Compound  Space group  Case  Theory  Remark  Result
InZrN2  P4/mmm  -  MS-B86bl  -  density of states within about 0.4 eV of the Fermi level 0.283 states/eV per atom
HfZrNb2Ga2  I4mm  -  r2SCAN  -  density of states within about 0.4 eV of the Fermi level 0.737 states/eV per atom; energy relative to the P4/mmm order -0.005 meV/atom
WMo15  Pm-3m  -  r²SCAN+SOC  -  density of states within about 0.4 eV of the Fermi level 0.608 states/eV per atom
WAs  Cmcm  -  r2SCAN  -  density of states within about 0.4 eV of the Fermi level 0.512 states/eV per atom
Nb3VO8  Pmmm  uniaxial strain ε = -2.4% along [100]  PBEsol  -  density of states within about 0.4 eV of the Fermi level 0.466 states/eV per atom; spin polarisation near the Fermi level 38.65 %; largest spin moment on one atom 1.526 μB
Pt5Ni  P4/mmm  no spin  HISS  -  density of states within about 0.4 eV of the Fermi level 1.034 states/eV per atom
NbGeC2  P3m1  -  TPSS  -  density of states within about 0.4 eV of the Fermi level 0.321 states/eV per atom
CuSn3O4  P4mm  -2% biaxial strain in the (001) plane  rev-vdW-DF2  -  density of states within about 0.4 eV of the Fermi level 0.186 states/eV per atom; energy relative to the unstrained cell 8.617 meV/atom; mean in-plane stress, positive in tension -4.118 GPa
PtPd15  P-6m2  -  LDA  -  density of states within about 0.4 eV of the Fermi level 1.924 states/eV per atom
Ba2SrY3Ag3Ga3  Imm2  -  r²SCAN+SOC  -  density of states within about 0.4 eV of the Fermi level 0.648 states/eV per atom
Sc5Ir6Al  Immm  -  HSE06  -  density of states within about 0.4 eV of the Fermi level 0.099 states/eV per atom
MnPt9Au2  P4/mmm  -1.5% biaxial strain in the (100) plane  OFR2  -  density of states within about 0.4 eV of the Fermi level 0.916 states/eV per atom; spin polarisation near the Fermi level 6.58 %; largest spin moment on one atom 3.807 μB
ordered Hf0.8Zr0.2S1.8Te0.2  P3m1  +0.5% (0001) biaxial strain  rev-vdW-DF2  -  density of states within about 0.4 eV of the Fermi level 0.190 states/eV per atom; energy relative to the unstrained cell 0.532 meV/atom; mean in-plane stress, positive in tension 0.725 GPa
Lu6O3N2  C2/m  -0.75% (100) biaxial strain  HSE12  -  density of states within about 0.4 eV of the Fermi level 0.264 states/eV per atom
BaFe4InO7  F-43m  -  r2SCAN  not the ground state  density of states within about 0.4 eV of the Fermi level 0.520 states/eV per atom; spin polarisation near the Fermi level -99.56 %; largest spin moment on one atom 3.728 μB
Co3Al2Se6  R3  magnetic moments in a 120° arrangement  PBEsol  -  density of states within about 0.4 eV of the Fermi level 0.694 states/eV per atom; largest spin moment on one atom 1.492 μB; energy relative to the parallel start -44.64 meV per Co atom